compound	space group	case	functional	result
AsGa	F4̄3m	stretched equally in all directions within (100), thickness unconstrained	r2SCAN meta-GGA	strain normal to the plane (at 12% biaxial strain) -11.4 %; strain normal to the plane (at 14% biaxial strain) -13.7 %; strain normal to the plane (at 16% biaxial strain) -16.3 %; strain normal to the plane (at 18% biaxial strain) -19.3 %; strain normal to the plane (at 20% biaxial strain) -22.8 %; strain normal to the plane (at 21.1% biaxial strain) -25.0 %
AlN	P6₃mc	hexagonal wurtzite, shear plane (0001), shear direction [21̄1̄0], cell otherwise free to deform	r2SCAN meta-GGA	strain normal to the plane (at 21% shear strain) 1.6 %; strain normal to the plane (at 24.5% shear strain) 1.8 %; strain normal to the plane (at 26.1% shear strain) 1.8 %; strain normal to the plane (at 28% shear strain) 1.9 %; strain normal to the plane (at 31.5% shear strain) 1.8 %
InP	F-43m	in shear on (001) along [110], other stresses relaxed	r2SCAN meta-GGA	strain normal to the plane (at 1.4% shear strain) 0.0 %; strain normal to the plane (at 3.5% shear strain) 0.1 %; strain normal to the plane (at 7% shear strain) 0.5 %; strain normal to the plane (at 10.5% shear strain) 1.0 %; strain normal to the plane (at 14% shear strain) 1.7 %; strain normal to the plane (at 17.5% shear strain) 2.6 %